Computed values

Crystal	Symmetry	Case	Theory	Result
O4TaTi	I-4m2, tetragonal	(100) facet, film thickness 7.9 Å	DFT-PBE	density of states within about 0.2 eV of the Fermi level 0.423 states/eV per atom; spin polarisation near the Fermi level 39.98 %; largest spin moment on one atom 0.512 μB
ZrTiTe4	P2/m	-	DFT (LDA)	density of states within about 0.2 eV of the Fermi level 0.398 states/eV per atom
WMoN2	P3m1	-	DFT-PBEsol	density of states within about 0.2 eV of the Fermi level 0.645 states/eV per atom; shear modulus (Hill average) 77.31 GPa; Young's modulus (Hill average) 213.7 GPa; elastic constant C11 374.8 GPa; elastic constant C12 208.4 GPa; elastic constant C13 250.7 GPa
Al3NiPt	P3m1, trigonal	(11-20) facet, film thickness 8.2 Å	DFT-PBEsol	density of states within about 0.2 eV of the Fermi level 0.342 states/eV per atom